r²SCAN predicts that wurtzite GaN doped with 4.17% B on the cation sites ((0001) film at +1% biaxial strain, one quasi-random Ga46B2N48 cell, uniform polarization reversal through the layered hexagonal structure) has a Psp (half the switching charge along c) of 132.2 μC/cm2.

DD-r2SCAN predicts that a substitutional Sb impurity at the N site in beta-Si3N4 (in its lowest form at each charge) (remark: not checked against measurements) has a P_min (q = +2, EF at VBM), lowest principal value of the elastic dipole tensor Pij (P > 0 for expansion) of 7.3 eV, a middle eigenvalue of the elastic dipole tensor, charge state +2, EF at the valence band maximum (positive for lattice expansion) of 45.5 eV and a maximum eigenvalue of the elastic dipole tensor Pij for q = +2 and EF = E_VBM (positive = expansive) of 45.5 eV.

r2SCAN+rVV10 gives the reaction Hf* + 4 F* + Sn(acac)2(g) → Hf vacancy + HfF3(acac)(g) + SnF(acac)(g) at a top Hf atom (originally bonded to 5 F and 1 O) on am-HfO2 with 6.7 F per nm² of surface (1.19 nm² cell) (remark: this method missed its lab check on which materials etch; one patch of a glass that a learned potential made; the surface is metastable, as it has a lower form) an energy change of the overall reaction per etched atom of 3.79 eV.

RPBE//r2SCAN+rVV10 predicts that the reaction SiH3(NiPr2) → SiH3* + NiPr2* (dissociative adsorption) on Ru(0001), with a quarter layer of O in hcp hollows (2×2) (1.01 nm² cell) (remark: r2SCAN+rVV10 missed its lab check on barriers; a barrierless path may exist; other bonds change too) has a barrier for the reverse reaction of 0.32 eV.

transition-state theory on r2SCAN+rVV10 gives the reaction C2H5S* → C2H5* + S* at a full inhibitor layer of ethanethiol (bound by EtSH → C2H5S* + ½ H2; 6.1 per nm²) on clean (111) facet of Cu (1.48 nm² cell) (remark: this method missed its lab check on layers' densities and losses; a higher saddle may lie on the way; a surface atom is also pulled from its site; the product can fall back, so it assumes a further step that takes 1 s; the products may lie far above their lowest places) a log10 of the net turnover frequency in s⁻¹ at 150 °C, neglecting competing reactions of -8.3, a log10 of the net turnover frequency in s⁻¹ at 250 °C, neglecting competing reactions of -6.7, a log10 of the net turnover frequency in s⁻¹ at 350 °C, neglecting competing reactions of -5.7 and a log10 of the net turnover frequency in s⁻¹ at 450 °C, neglecting competing reactions of -4.9.

r2SCAN+rVV10 gives a surface Si atom (bonded to H, 4 Ni and Si; 0.1 Å above the adsorbate-free surface's top heavy atom; one of 2 alike) beside reacted AlH3(NMe3) (split into C3H11AlN (on Ni and Si) and H (on Si)) on clean NiSi(010) (Pnma setting, b the shortest axis) (coverage 0.89 per nm²) (remark: the thin slab distorts; the surface is metastable, as it has a lower form; other products may be lower) an internuclear distance of the silicon-hydrogen bond of 1.50 Å, a distance from Si to its nearest bonded Ni neighbour of 2.26 Å, a length of the longest silicon–nickel bond of 2.44 Å and a r(Si-Si) of 2.47 Å.

HSE06 ΔSCF on r2SCAN+rVV10 geometries gives a C atom (in C2H4O; bonded to H, O and C, and to Si of the surface) of reacted MeCHO (inserted into a surface Si-Si bond) on Si(100)-(2×1) with two Cl atoms per dimer, one at each end (coverage 0.85 per nm²) (remark: other products may be lower) a C 1s core-electron binding energy (CEBE) from the adsorbate-free substrate's vacuum level on a scale anchored to one measured line of 291.03 eV.

rev-vdW-DF2 predicts that Co(Me-amd) adsorbed on Co/Si-terminated CoSi(100) (Me-amd: N,N'-dimethylacetamidinate) (remark: this method missed its lab check) has a formation energy referenced to solid Co and gas-phase CH4, NH3 and H2 of 3.18 eV.

PBEsol ΔSCF on r2SCAN+rVV10 geometries predicts that a surface Ru atom (bonded to H, 6 Al and 4 Ru, and to Cl of the adsorbate; 0.1 Å above the adsorbate-free surface's top heavy atom) beside reacted HCl (split into Cl (on Al and Ru) and H (on Ru)) on bare RuAl(110) (coverage 1.00 per nm²) (remark: its lab check passed, but had no case like this; its calibration, in a metal, may not carry over; other products may be lower) has a Ru 3d5/2 binding energy (referenced to the Fermi level, calibrated to one measured line) of 278.80 eV.

RPBE//rev-vdW-DF2 predicts that TiI4* + SiCl3* → TiI3* + SiCl3I* on C54-TiSi2(111) (Si termination) (remark: close to its periodic image, so may depend on the cell's size; only an estimate, as no saddle converged; further bonds break past the saddle) has a barrier height from the separately adsorbed reactants of 1.09 eV.

r2SCAN+rVV10 gives a C atom (bonded to 2 H, C and Zn, and to Mo of the surface) of intact adsorbed ZnEt2 on 0.5 ML O(3-fold hollow)/Mo(110)-(2×1) (coverage 0.89 per nm²) (remark: at best metastable, as a reacted form is lower) a distance from C to its nearest bonded H neighbour of 1.10 Å, a length of the longest carbon–hydrogen bond of 1.12 Å, a r(C-C) of 1.52 Å, an internuclear distance of the carbon-zinc bond of 2.06 Å, a C(adsorbate)-Mo(surface) bond distance of 2.56 Å and a z coordinate relative to the highest non-hydrogen atom of the slab without adsorbate of 1.5 Å.

DD-PBE0 on HSE06 geometries predicts that a substitutional P impurity at the O site in α-quartz SiO2 (charge 0, spin 1/2, about C1 symmetry, nucleus: Si with 3 O at 1.61 to 1.62 Å and 1 P at 2.17 Å, 2.17 Å from the atom with the most spin, mean of 2 alike) (remark: the isotropic part lacks core polarization) has an isotropic HFCC of ²⁹Si of 33.6 MHz and a ²⁹Si anisotropic HFCC A_aniso (A∥ = A_iso + 2A_aniso) of -1.07 MHz.

scalar-relativistic r2SCAN predicts that an isolated neutral Ga–Os atom pair (lowest electronic state found) has a gap from the lowest to the next electron configuration found with the atoms 0.35 Å apart of 0.14 eV, a gap from the lowest to the next electron configuration found with the atoms 0.4 Å apart of 0.24 eV, a gap from the lowest to the next electron configuration found with the atoms 0.45 Å apart of 0.09 eV, a gap from the lowest to the next electron configuration found with the atoms 1.3 Å apart of 0.53 eV, a gap from the lowest to the next electron configuration found with the atoms 1.4 Å apart of 0.05 eV and a gap from the lowest to the next electron configuration found with the atoms 1.5 Å apart of 0.35 eV.

scalar-relativistic r2SCAN predicts that an isolated neutral I–Tl atom pair (lowest electronic state found) has a highest occupied molecular orbital (HOMO) energy at r = 0.9 Å of -2.98 eV, a highest occupied molecular orbital (HOMO) energy at r = 1 Å of -2.89 eV, a highest occupied molecular orbital (HOMO) energy at r = 1.1 Å of -3.12 eV, a highest occupied molecular orbital (HOMO) energy at r = 1.2 Å of -3.42 eV, a highest occupied molecular orbital (HOMO) energy at r = 1.3 Å of -3.69 eV and a highest occupied molecular orbital (HOMO) energy at r = 1.4 Å of -3.91 eV.

RPBE ΔSCF on r2SCAN+rVV10 geometries predicts that an O atom (bonded to C, and to W of the surface) of intact adsorbed Mo(CO)6 on uncovered (110) face of tungsten (coverage 0.88 per nm²) (remark: not checked against measurements; at best metastable, as a reacted form is lower) has an O 1s XPS chemical shift (work function of the adsorbate-free surface added) from O bound to C in gas-phase molybdenum hexacarbonyl of -4.23 eV.

transition-state theory on optB88-vdW//r2SCAN+rVV10 predicts that the reaction MoO2Cl2 → MoO2Cl2* (between the inhibitors) at a full inhibitor layer of acetylacetone (enol) (bound by Hacac → C5H7O2* + ½ H2; 3.4 per nm²), less one molecule per cell, on clean TiN(100) surface (1.78 nm² cell, gas at 10 Pa) (remark: not checked against measurements; from a constrained structure, not a true saddle; the adsorbed precursor is ionized, so this holds only at about one per cell; the top may be a constrained point on the way into the layer; with estimated vibrations) has an activation energy of the reaction from the adsorbed state, from the local Arrhenius slope at 400 °C of 0.22 eV and a log k (base 10, k in s⁻¹) for the surface reaction from the adsorbed state at 400 °C of 10.5.

ωB97X-D3(BJ) gives gaseous CrO⁻ (sextet, anion of: chromium monoxide) (remark: a ground state's spin is unsure) a Hirshfeld atomic charge of Cr of -0.32 e, a Hirshfeld atomic charge of O of -0.68 e, a Hirshfeld ρs(Cr) of 5.05 and a Hirshfeld ρs(O) of -0.05.

DLPNO-CCSD(T)/CBS//B3LYP-D4 plus ωB97M-V/SMD solvation gives the splitting of the silicon model compound SiH(SiH3)(OH)-SiH3 at the Si-Si bond by H3PO4 in water (3 further explicit waters, etchant at 1 mol/L, direct path with no adduct) (remark: this method missed its lab check) a ΔGRC relative to isolated reactants (T = 25 °C) of 29.3 kJ/mol, a relative free energy of the TS (Si-O formation, Si-Si cleavage and 2 H transfers, separated reactants = 0, 25 °C) of 122.9 kJ/mol and a Gibbs energy ΔG of the post-reactive complex relative to the reactants at infinite separation (25 °C) of -65.5 kJ/mol.

PW6B95-D3(BJ)//ωB97X-D3(BJ) gives the Zn(C2H5)2·HN(CH3)2 adduct preceding gas-phase protolysis to Zn(N(CH3)2)(C2H5) and C2H6 (singlet) (remark: not checked against measurements) a H(298 K) − ΣH(free reactants, 298 K) of -41.7 kJ/mol.

LDA gives 1L α-In2Se3 (at +2% biaxial strain, in a form that is polar, but stacked as AbBaC, on the polar form's lattice) (remark: not checked against measurements) a ΔE relative to the polar phase of 7.42 meV per 5-atom cell.

r²SCAN predicts that an O atom (bonded to 2 Ga and 2 Zn; 2.86 Å from the defect) at interstitial H (charge -1; as H on metal; nearest metals Ga at 1.6 Å, Ga at 2.6 Å, In at 2.7 Å, Zn at 2.9 Å and Ga at 3.0 Å) in amorphous InGaZnO4 (remark: not checked against measurements; a learned potential made the glass; usually not the lowest form at this charge; without the cell's charged background, about 0.2 eV higher per unit of positive charge; with the core hole its sign may differ) has an initial-state O 1s core-level shift (CLS) from the mean O binding energy in the defect-free film of 0.19 eV and an initial-state O 1s core-level shift (CLS) from the same atom's binding energy in the pristine structure of -0.07 eV.

r2SCAN+rVV10//rev-vdW-DF2 predicts that Ni(C2H5)Cl* dissociation into NiCl* and C2H5* on Ni(111) (remark: the same calculation in rev-vdW-DF2 missed its lab check) has an activation barrier relative to the adsorbed reactant of 0.62 eV.

DLPNO-CCSD(T)/CBS//B3LYP-D4 plus ωB97M-V/SMD solvation predicts that the solution-phase reaction HF + Y(OH)2(OHf(OH)3)(H2O) → HfF(OH)3 + Y(OH)3(H2O) (H2O solvent) (undissociated molecules at 1 mol/L in pure water, no explicit solvent) (remark: checked against only a few measurements; the continuum hydrates HF too weakly) has a free-energy change ΔG from reactants to products at 25 °C of -34.5 kJ/mol.

r2SCAN+rVV10 predicts that MoO2Cl2 adsorbed on a full inhibitor layer of trimethoxy(propyl)silane (bound by Si(nPr)(OMe)3 → SiC6H15O3* + ½ H2; 1.8 per nm²), less one molecule per cell, on bare Pt(111) (1.67 nm² cell) (remark: not checked against measurements) has an E_ads of the molecule (negative = bound) of -2.02 eV.

ωB97M-V/SMD//B3LYP-D4 predicts that TS2 for cleavage of the Ga–N bond of the GaN model cluster Ga(OH)2(H2O)-NHGa(OH)2(H2O) by H2SO4 in water (3 further explicit waters, etchant at 1 mol/L, its parts already together, a path on which the metal first binds the new group; at this point: Ga-N breaks) has a WBI(Ga–N_leaving) of 0.08, a central Ga atomic charge (IAO) of 1.35 e and an intrinsic atomic orbital (IAO) charge of the departing nitrogen of -0.99 e.

LC-ωPBE-D3(BJ)/SMD//B3LYP-D4 gives aqueous-phase scission of the germanium–oxygen bond in Ge(OH)F2-OGe(OH)3 (a molecular model for GeO2) by the OH⁻ ion (3 further explicit waters, etchant at 1 mol/L, associative path) (remark: this method missed its lab check) a ΔGRC relative to isolated reactants (T = 25 °C) of -33.4 kJ/mol, a free energy of intermediate 1 (adduct) at 25 °C with respect to the separated reactants of -8.1 kJ/mol, a free energy of intermediate 2 (an adduct) with respect to the isolated reactants at 25 °C of -25.2 kJ/mol, a free energy of adduct intermediate IM3 with respect to the isolated reactants at 25 °C of -98.2 kJ/mol, a G_rel (TS4, Ge-O formation, 25 °C, zero at separated reactants) of -57.5 kJ/mol and a ΔG(INT4) vs. separated reactants (adduct, 25 °C) of -69.8 kJ/mol.

r2SCAN-D4//ωB97X-D3(BJ) predicts that the reactant complex of the gas-phase reaction CH3C(O)OH + Si(OH)3(Si(OH)3) → SiH(OH)3 + Si(OH)3(OC(O)(CH3)) (singlet; second reactant: a molecular model of an oxygen vacancy, which is an Si-Si bond; surface modeled: silica) (remark: not checked against measurements) has a H(298 K) − ΣH(free reactants, 298 K) of -58.1 kJ/mol.

r²SCAN predicts that an In atom (neighbours O at 2.01, 2.06, 2.20, 2.22 and 2.36 Å; nearest metal In at 3.08 Å; 2.27 Å from the defect) at an O vacancy (charge +1; the missing O was bonded to 1 In, 1 Ga and 2 Zn; nearest metals Ga at 1.8 Å, In at 2.3 Å, Zn at 2.3 Å, Zn at 2.5 Å and Zn at 3.4 Å) in amorphous In-Ga-Zn oxide (In:Ga:Zn = 4:1:1) (remark: a learned potential made the glass; it may ionize in a larger cell; this form is never the stable one in HSE06) has a local s spin magnetization inside the PAW sphere of 0.008 electrons, a p-projected spin density integrated over the atomic PAW sphere of 0.014 electrons and a d-projected spin population within the atomic PAW sphere of 0.009 electrons.

CCSD(T)//ωB97X-D3(BJ) predicts that dissociative electron attachment to gas-phase AlI producing Al⁻ and I (remark: not checked against measurements) has a thermodynamic energy threshold E_thr at 0 K of 3.19 eV.

binary-encounter-Bethe (BEB) theory on Hartree-Fock orbitals with an ωB97M-V threshold predicts that gaseous Ag(PH3) (name: (phosphine)silver) (remark: not checked against measurements; Hartree-Fock's electronic state may differ from DFT's) has a Maxwellian EII rate coefficient at kT_e = 2 eV of 2.4e-15 m³/s, a Maxwellian EII rate coefficient at kT_e = 3 eV of 8.4e-15 m³/s, a Maxwellian EII rate coefficient at kT_e = 5 eV of 2.9e-14 m³/s and a Maxwellian EII rate coefficient at kT_e = 10 eV of 9.6e-14 m³/s.

r²SCAN predicts that the complex formed by a substitutional C impurity at the O site and a substitutional N impurity at the O site in monoclinic Ga2O3 (charge -1, at a 3-fold site of O, C1 but nearly Cs symmetry) has a C–N bond length at the defect of 1.564 Å and a total spin magnetic moment of 0 Bohr magnetons.

B3LYP-D4/C-PCM with no outer waters gives NbO(O2)2(H2O)2⁻ (aq) (roughly pentagonal bipyramidal, singlet, ligand bound by 4 O; ligand, in any protonation state: peroxide) a shortest bond length d(Nb–O) between the Nb centre and the ligand of 1.996 Å, a longest bond length from Nb to the ligand's O of 2.023 Å, a niobium–oxo bond distance of 1.756 Å, a shortest Nb–OH2 bond length of 2.238 Å and a d_max(Nb–OH2) of 2.505 Å.